{"formula": "LuSi", "sg": "Cmcm", "xc": "r2SCAN", "L*": 71, "CIELAB a*": -1, "b* value": -4, "C*ab": 4}
{"formula": "HfNiIrAl", "sg": "F-43m", "xc": "r2SCAN", "L*": 69, "CIELAB a*": 2, "b* value": 3, "C*ab": 4}
{"formula": "PdAuZn", "sg": "No. 8", "xc": "r2SCAN", "L*": 81, "CIELAB a*": 1, "b* value": 6, "C*ab": 6}
{"formula": "Y2Cu3ZnGe4", "sg": "P-4m2", "xc": "r2SCAN", "L*": 78, "CIELAB a*": 0.00, "b* value": 1, "C*ab": 1}
{"formula": "Y2Pd4AlSn3", "sg": "P-4m2", "xc": "r2SCAN", "L*": 73, "CIELAB a*": 5, "b* value": 6, "C*ab": 8}
{"formula": "Sc2ZrGaN", "sg": "No. 123", "xc": "r2SCAN", "L*": 79, "CIELAB a*": 0.00, "b* value": 2, "C*ab": 2}
{"formula": "Mg3IrGa3Ge2", "sg": "No. 189", "xc": "r2SCAN", "L*": 78, "CIELAB a*": -1, "b* value": -2, "C*ab": 2}
{"formula": "Sc2ZrRh", "sg": "No. 44", "xc": "r2SCAN", "L*": 78, "CIELAB a*": -1, "b* value": 6, "C*ab": 6}
{"formula": "L12 ZrRh3", "sg": "Pm-3m", "xc": "r2SCAN", "L*": 77, "CIELAB a*": 12, "b* value": -4, "C*ab": 13}
{"formula": "CeIr2Si", "sg": "No. 141", "xc": "r2SCAN", "L*": 79, "CIELAB a*": 0.00, "b* value": 0.00, "C*ab": 0.00}
{"formula": "Sc4HfAl3", "sg": "P4/mmm", "xc": "r2SCAN", "L*": 79, "CIELAB a*": 4, "b* value": 2, "C*ab": 4}
{"formula": "Mg7Ag", "sg": "No. 139", "xc": "r2SCAN", "L*": 96, "CIELAB a*": 0.00, "b* value": 0.00, "C*ab": 0.00}
{"formula": "Ba2CoPtN", "sg": "No. 123", "xc": "r2SCAN", "L*": 72, "CIELAB a*": 0.00, "b* value": 2, "C*ab": 2}
{"formula": "LaRh2Sb", "sg": "No. 62", "xc": "r2SCAN", "L*": 76, "CIELAB a*": -1, "b* value": 4, "C*ab": 4}
{"formula": "ZrAuZn", "sg": "No. 187", "xc": "r2SCAN", "L*": 82, "CIELAB a*": 1, "b* value": 3, "C*ab": 3}
{"formula": "CaCuAgIn", "sg": "F-43m", "xc": "r2SCAN", "L*": 90, "CIELAB a*": -4, "b* value": 12, "C*ab": 13}